First-principles data

We ran r2SCAN+rVV10 on Au/Mo(110) (single adatom) (unreacted with the surface) (remark: this method missed its lab check) and found that its atomic binding energy to the surface, referenced to the atom in vacuum (positive if bound) is 4.14 eV.